{"formula": "Pb3Se2Te", "sg": "C2/m", "xc": "LDA", "computed ε(lowest unoccupied) − ε(highest occupied) [eV]": 0.138}
{"formula": "CdZn5O6", "sg": "P3m1", "case": "point defect P_O (site 4 of 6), 16.7% P doping", "xc": "PBE", "computed ε(lowest unoccupied) − ε(highest occupied) [eV]": 0.000}
{"formula": "GeBiSbSe4", "case": "point defect P_Se (next to 3 Bi and 3 Sb) in a sheet, 1 of 16 replaced", "xc": "PBEsol", "remark": "doubtful: the moment doesn't fit the electron count, so bands are partly filled on this k-mesh", "computed ε(lowest unoccupied) − ε(highest occupied) [eV]": 0.000}
{"formula": "ordered Si0.125Ge0.875", "sg": "P3m1", "case": "point defect As_Ge (site 6 of 7), 1 of 63 replaced", "xc": "GFN1-xTB (tight binding)", "computed ε(lowest unoccupied) − ε(highest occupied) [eV]": 0.000}
{"formula": "ordered Ga0.125Al0.875N", "sg": "Cm", "case": "point defect Si_N (site 4 of 8), 12.5% Si doping", "xc": "RPBE+D3", "computed ε(lowest unoccupied) − ε(highest occupied) [eV]": 0.000}
{"formula": "ordered AlP0.2As0.8", "sg": "R3m", "case": "point defect P_i[0], 30-atom supercell", "xc": "PBE", "computed ε(lowest unoccupied) − ε(highest occupied) [eV]": 0.000}
{"formula": "Sn3SiGe4", "sg": "P3m1", "xc": "PBE+D3(BJ)", "computed ε(lowest unoccupied) − ε(highest occupied) [eV]": 0.000}
{"formula": "trigonal tellurium", "sg": "P3_121", "xc": "PBE", "computed ε(lowest unoccupied) − ε(highest occupied) [eV]": 0.175}